Crystal & Space group & Theory & Unscreened plasma energy of free electrons [eV] & Lowest plasmon [eV] & Sunlight absorbed by an opaque piece [%] & Daylight through a 10 nm film [%] & Mean interband ε2 from 800 to 2500 nm \\
\hline
ScCoPtSn & F-43m & DFT-r2SCAN & 3.10 & 13.82 & 50 & 18 & 7.7 \\